Calculated properties

Crystal, Space group, Case, Theory, Remark, "Energy barrier for dissociating gaseous CO on the surface from a machine learning force field (MLFF), with structures optimised by the same model [eV]"
Tm2Mo2C3, "C2/m, No. 12", (31-1) facet, "PET-MAD, on structures that it relaxed and DFT didn't", "on (31−1), with the saddle 1.69 eV below the gas", 0.00
tungsten hemiboride, "I4/mcm, No. 140", (001) facet, "PET-MAD, on structures that it relaxed and DFT didn't", "on the W side of (001), with the saddle 2.25 eV below the gas", 0.00